Computed values

Cs2RbKS2 in P-4m2 by PBEsol (remark: doubtful) => hole effective mass mh* harmonically averaged over directions 2.112 m₀
InGaS2Se in Cmc21 by r²SCAN+rVV10 => hole effective mass mh* harmonically averaged over directions 0.825 m₀
AlPOSe3 in P1 by OFR2 (remark: doubtful) => hole effective mass mh* harmonically averaged over directions 1.170 m₀
Ga4InAs5 in R3m by r2SCAN => hole effective mass mh* harmonically averaged over directions 0.112 m₀
LuLaSe3 in Pnma by PBEsol => hole effective mass mh* harmonically averaged over directions 0.359 m₀, shear modulus (VRH average) 27.64 GPa, Young's modulus (Voigt–Reuss–Hill average) 72.00 GPa, Poisson's ratio (Voigt–Reuss–Hill average) 0.302, isotropic aggregate VP 3.752 km s⁻¹
CdMgO2 in R3m by HLE17 (remark: doubtful) => hole effective mass mh* harmonically averaged over directions 1.121 m₀
AlIn2PAs2 in Cm by r2SCAN => hole effective mass mh* harmonically averaged over directions 0.179 m₀
Li2YScSe2S2 in P2/m by EV93 => hole effective mass mh* harmonically averaged over directions 0.634 m₀